- Y2RuAl3 intermetallic (P63/mmc, No. 194): r²SCAN nearest neighbours (Al–Al) 2.67 Å, nearest neighbours (Ru–Al) 2.68 Å, nearest neighbours (Y–Al) 3.13 Å
- Ag2ZnIn2 intermetallic (C2/c, No. 15): r²SCAN permittivity at 633 nm (ε1) -28, permittivity at 633 nm (ε2) 20
- NiRu2Al3 intermetallic (Cmmm, No. 65): r²SCAN resistivity times mean free path along worst axis 20.5 ×10⁻¹⁶ Ω m²
- MnTe2O5 (P42/nbc, No. 133): r2SCAN+U mean electron mass 0.58 m_e
- praseodymium thulium sulfide PrTmS3 (P21/m, No. 11): r²SCAN electron density of states mass 0.44 m_e, effective density of conduction states at 300 K 7.4e+18 per cm³, distance to the next conduction band 0.21 eV, hole mass 0.80 m_e, hole density of states mass 0.83 m_e, effective density of valence states at 300 K 1.9e+19 per cm³
- Cs3EuSb2O6 (P-3m1, No. 164): r²SCAN mean Bader charge (Cs) 0.82 e, mean Bader charge (Eu) 2.12 e, mean Bader charge (Sb) 1.71 e, mean Bader charge (O) -1.33 e
- BaScMgPt2 intermetallic (I-4m2, No. 119): r²SCAN plasma frequency 3.28 eV, rms Fermi velocity 4.66 ×10⁵ m/s, resistivity times mean free path 23.2 ×10⁻¹⁶ Ω m², lowest plasma frequency 2.93 eV, highest plasma frequency 3.89 eV, resistivity times mean free path along best axis 17.9 ×10⁻¹⁶ Ω m²
- potassium lithium plutonium oxide KLiPuO3 (P21/m, No. 11): r²SCAN site moments (Pu) 3.50 μB
- barium calcium protactinium oxide Ba3CaPa2O9 (P-3m1, No. 164): HSE theoretical least direct gap 5.35 eV, theoretical band gap with spin-orbit coupling 4.91 eV, theoretical least direct gap with spin-orbit coupling 4.99 eV
- C18H18N4O4 (P-1, No. 2): HSE theoretical least direct gap 3.43 eV, theoretical band gap with spin-orbit coupling 3.40 eV
- copper telluride Cu3Te2 (P-421m, No. 113): r²SCAN (remark: elastically unstable) density 7.25 g/cm³
- zirconium aluminum telluride Zr6AlTe2 (P-62m, No. 189): r²SCAN elastic constant (C11) 181 GPa, elastic constant (C12) 100 GPa, elastic constant (C13) 74.2 GPa, elastic constant (C33) 166 GPa, elastic constant (C44) 57.1 GPa
- Ac2PuH8 (Immm): r²SCAN volume 12.6 Å³/atom
- Nb4NiRu5 (C2/m): r²SCAN volume 15.1 Å³/atom
- CoFeCrO4 (Imma): HSE theoretical band gap 2.67 eV
- rubidium indium ruthenium oxide Rb3In3RuO8 (R-3m, No. 166): r2SCAN shifted to the HSE06 gap refractive index at long wavelengths 1.94, electronic permittivity 3.77, refractive index at 589 nm 2.08, birefringence at long wavelengths 0.155, birefringence at 589 nm 0.260, onset of direct absorption at 1 per μm 2.11 eV